compound  case  method  remark  Bader effective charge of hafnium in the ground state [e]  Hf Bader charge (core-hole state, incl. hole charge) [e]
amorphous HfO2 with 6.7 F per nm²  surface Hf atom (bonded to 3 O and 4 F, and to O of the adsorbate; 2.7 Å below the adsorbate-free surface's top heavy atom) beside intact adsorbed N2O, coverage 0.84 per nm²  r2SCAN on r2SCAN+rVV10 geometries  one small patch, and a learned potential made the glass; the surface is metastable, as it has a lower form  2.70  2.87